Q: What does r2SCAN meta-GGA give for ThIrBC (P4/nmm)?
A: The states at the Fermi level is 0.23 per eV per atom.